At the DFT (r2SCAN) level, Au$_{2}$MgSiS$_{3}$Se in Cm, no. 8 shows a mean distance from the Mg site to its 3 nearest neighbours of 2.516 Å.